amorphous InGaZnO4 of low density (5.53 g/cm³), O atom (bonded to 3 Ga; 3.97 Å from the defect) at an O vacancy (charge 0; the missing O was bonded to 1 Ga and 2 Zn; nearest metals Zn at 1.7 Å, Ga at 1.9 Å, Zn at 2.5 Å, Zn at 3.3 Å and Ga at 3.8 Å) by LAK on r2SCAN geometries (remark: such values missed their lab check; a learned potential made the glass; it may ionize in a larger cell) → ¹⁷O C_Q 4.25 MHz